Simulation summary

LDA gives gallium(II) selenide [P6$_3$/mmc, hexagonal] (remark: doubtful: it includes the strain energy of another functional's geometry) a total energy with respect to the P$\bar{6}$m2 structure of 228.1 meV per atom.
GGA-PBEsol predicts that CdMnZnTe$_3$ [Imm2, orthorhombic] has an average volume per atom of 30.7 A^3/atom.
LAK predicts that CsMnBi [P4/nmm, tetragonal] (lattice fixed to that of RbMnBi) has a theoretical direct gap E$_g$,dir of 0.865 eV.
PET-MAD-S 1.6+D3(BJ) (machine-learned potential) predicts that BiIr2NbS8 [Pmn21] (+2% biaxial strain in the (001) plane, other dimensions held) has a strain energy per atom of 8.406 meV per atom and an average in-plane stress (tensile positive) of 3.159 GPa.